According to DD-PBE0 on HSE06 geometries, In on Hf's site next to La on Hf's site in monoclinic HfO2 in P21/c (charge -1, spin 1/2, about C1 symmetry, nucleus: O with 1 O at 2.12 Å and 3 Hf at 2.16 to 2.18 Å, with the most spin) (remark: this charge is never the stable one) has an isotropic hyperfine parameter a for ¹⁷O of -69.3 MHz, a ¹⁷O anisotropic hfi parameter (A∥ − a)/2 of -79.5 MHz, a ¹⁷O nuclear quadrupole coupling e²Qq/h of -7.25 MHz and a net spin within the atom's Voronoi cell of 0.485 electrons. According to rev-vdW-DF2, the reaction Al(N(CH3)2)I* → AlI* + N(CH3)2* on Al/Cu-terminated θ-CuAl2(101) (remark: this method puts whole depositions too far uphill) has a ΔEr (each adsorbed species calculated separately) of 0.18 eV. According to LC-ωPBE-D3(BJ)/SMD//B3LYP-D4, the aqueous oxidation of the Ge-Si bond of Ge(OH)F2-SiH3 (a cluster model of SiGe) by HO2⁻ (3 further explicit waters, etchant at 1 mol/L, multistep oxidation) (remark: this method missed its lab check) has a Gibbs free energy of association of the separated reactants into the reactant complex at 25 °C of -12.5 kJ mol⁻¹, a ΔG(separated reactants → TS1) for Ge-O formation with 2 H transfers at 25 °C of 16.2 kJ mol⁻¹, a Gibbs energy change from the separated reactants to the first intermediate (adduct) at 25 °C of 13.5 kJ mol⁻¹, a ΔG(separated reactants → intermediate 2) at 25 °C (bond cleavage with no replacement) of -75.9 kJ mol⁻¹, a Gibbs energy of the third transition state relative to the separated reactants (2 Ge-O bonds form and O-O breaks, 25 °C) of 4.3 kJ/mol and a Gibbs free energy change from the separated reactants to the product complex at 25 °C of -506.4 kJ mol⁻¹. According to RPBE ΔSCF on r2SCAN+rVV10 geometries, a C atom (bonded to H, 2 C and Co, and to Rh of the surface) of intact adsorbed CoCp2 on pristine Rh(111) (coverage 1.01 per nm²) (remark: not checked against measurements; partly dissociated, with a bond stretched by over 18%; includes a rearrangement of the slab) has a C 1s BE shift from C with 4 bonded H neighbors in CH4 vapor (WF of the adsorbate-free surface added) of -1.49 eV. At the rev-vdW-DF2 level, atomic hydrogen incorporated interstitially just below the Si-terminated (10-12) facet of TaSi2 (the most weakly bound atom of an adsorbed layer of 9.8 H atoms/nm² (10 per cell), with the others left on the surface, most stable site up to 2.15 Å deep) (remark: metastable, as a structure with another adatom moved lies lower) shows a maximum displacement of a substrate atom due to all H atoms in the supercell of 0.28 angstrom and an energy needed to deform the host lattice to accommodate all H atoms in the cell of 1.21 eV. According to harmonic transition-state theory on rev-vdW-DF2, dissociation of adsorbed Si2H6 into 2 adsorbed SiH3 on Ru(10-15) at a Si precoverage of 5.9 nm⁻² (1.35 nm² cell) (remark: this method missed its lab check on clean surfaces' barriers; an adsorbate has partly split; an adsorbed state may be short-lived; it may split as it lands) has a log10 of the rate constant of the forward reaction in s⁻¹ at 200 °C of 10.2, a log10 of the rate constant of the forward reaction in s⁻¹ at 300 °C of 10.6 and a log10 of the rate constant of the forward reaction in s⁻¹ at 400 °C of 10.9. According to G0W0@ωB97X-D3(BJ)//ωB97X-D3(BJ), gaseous Mo(cod)(CO)2 (name: dicarbonyl(1,5-cyclooctadiene)molybdenum) (remark: not checked against measurements) has an EB of occupied level 13 (numbered from the HOMO, degenerate levels grouped) of 14.2 eV, an EB of occupied level 14 (numbered from the HOMO, degenerate levels grouped) of 14.4 eV, an EB of occupied level 15 (numbered from the HOMO, degenerate levels grouped) of 14.8 eV, an EB of occupied level 16 (numbered from the HOMO, degenerate levels grouped) of 15.6 eV, an EB of occupied level 17 (numbered from the HOMO, degenerate levels grouped) of 16.6 eV and an EB of occupied level 18 (numbered from the HOMO, degenerate levels grouped) of 17.3 eV. According to PBEsol on HSE06 geometries, calcium substituting for tin in cassiterite (stannic oxide) (charge 0, spin 1, about C2v symmetry, nucleus: Sn with 6 O at 2.06 to 2.07 Å, 3.63 Å from the atom with the most spin, mean of 2 alike) (remark: the isotropic part lacks core polarization) has an isotropic ¹¹⁹Sn hyperfine coupling constant A_iso of 15.8 MHz and an anisotropic part (A∥ − a)/2 of the ¹¹⁹Sn hyperfine interaction of -0.20 MHz. According to PBEsol ΔSCF on r2SCAN+rVV10 geometries, a surface O atom (bonded to Si, and to Si of the adsorbate; 0.1 Å above the adsorbate-free surface's top heavy atom) beside the adsorbed product of the step O-SiH2(NEt2)* + O3 → O-SiH(NEt2)(OOOH)* (earlier: SiH2(NEt2)2 binds at O-H and loses NEt2 as HNEt2) on (101) surface of α-cristobalite SiO2 with a single-silanol density of 4.9 nm⁻² (coverage 0.61 per nm²) (remark: its lab check passed, but had no case like this; the product may have lower forms) has an EB(O 1s) (adsorbate-free surface E_vac = 0, calibrated to one experimental line) of 538.03 eV and a ΔEB(O 1s) relative to the substrate line of 0.09 eV. According to r²SCAN, an In atom (bonded to 6 O; 3.06 Å from the defect) at interstitial H (charge -1; as H on metal; nearest metals In at 1.8 Å, In at 2.1 Å, In at 2.8 Å, In at 3.1 Å and In at 3.2 Å) in amorphous indium zinc oxide with an atomic In:Zn ratio of 5:1 (remark: not checked against measurements; a learned potential made the glass; usually not the lowest form at this charge; without the cell's charged background, about 0.2 eV higher per unit of positive charge; with the core hole its sign may differ) has an initial-state In 1s core-level binding energy shift relative to the In average in the defect-free film of -0.15 eV and an initial-state indium 1s core-electron binding energy minus that of the same atom without the defect of -0.30 eV. At the LAK on r2SCAN geometries level, an H atom (of a hydroxyl; nearest O at 0.984 and 1.72 Å; its O has Ga at 1.94 Å (which has 4 O), In at 2.13 Å (6 O)) at interstitial H (charge -1; as a hydroxyl; nearest metals Ga at 2.5 Å, In at 2.6 Å, Ga at 2.8 Å, In at 2.9 Å and Ga at 2.9 Å) in amorphous indium gallium oxide with an atomic In:Ga ratio of 1:2 (remark: such values missed their lab check, which had only other elements; a learned potential made the glass; metals trap two of the electrons, and in HSE06 such forms are almost never as stable as charge +1; includes a lasting rearrangement of the glass) shows a ²H QCC (C_Q) of 0.229 MHz and a η (EFG) of 0.11. At the r2SCAN+rVV10//rev-vdW-DF2 level, the reaction Ir(MeCp)(cod)* → Ir(MeCp)* + cod* on Ir(211) precovered with 7.7 NH per nm² (1.82 nm² cell, cod: 1,5-cyclooctadiene) (remark: the same calculation in rev-vdW-DF2 missed its lab check on clean surfaces' barriers; DFT didn't follow the whole path) shows a forward barrier Ea,fwd, referenced to the adsorbed reactant of 1.53 eV and an ETS − E(gas-phase reactant) of 0.26 eV. According to RPBE on rescaled r2SCAN geometries, an additional F atom in a-Ir45Ta55 (in one cell, at the highest saddle of the easiest endless path, with nearby atoms Ta 2.06, Ta 2.07, Ta 2.10, Ta 2.43 Å away, without zero-point energy) (remark: not checked against measurements; a site's energy may be too low, if the glass itself settled; a most stable site has a host atom moved to another place, and a lower one may have been missed; the search's rougher settings may have chosen the wrong site or path; an unconverged hop may be higher; for H in metallic glasses such barriers are mostly above the measured ones; a learned potential made the glass) has an activation energy for diffusion of 1.97 eV. At the LAK on r2SCAN geometries level, a Ga atom (bonded to 4 O; 3.68 Å from the defect) at interstitial H (charge +1; as a hydroxyl; nearest metals Ga at 2.4 Å, In at 2.6 Å, Ga at 2.7 Å, Zn at 2.9 Å and Ga at 3.2 Å) in a-InGaZnO (In:Ga:Zn = 1:3:2) (remark: such values missed their lab check; a learned potential made the glass) shows a ⁷¹Ga quadrupolar coupling constant C_Q of 22.5 MHz. At the HISS level, molybdenum substituting for aluminum in alpha-aluminium oxide in R-3c, #167 (net spin 2 μB at charge -1 and 1 μB at charge -2) (remark: this method missed its lab check) shows a (-1/-2) double acceptor level above the valence band of 8.62 eV and a (-1/-2) double acceptor level below the conduction band of 0.83 eV. At the r²SCAN level, a Ga atom (bonded to 4 O; 2.76 Å from the defect) at interstitial H (charge -1; as H on metal; nearest metals Ga at 1.6 Å, Ga at 1.8 Å, Ga at 2.8 Å, Ga at 2.9 Å and Ga at 3.0 Å) in amorphous Ga2O3 (remark: not checked against measurements; a learned potential made the glass; usually not the lowest form at this charge; without the cell's charged background, about 0.2 eV higher per unit of positive charge; with the core hole its sign may differ) shows an initial-state Ga 1s core-level binding energy shift relative to the Ga average in the defect-free film of -0.06 eV and an initial-state gallium 1s core-electron binding energy minus that of the same atom without the defect of -0.27 eV.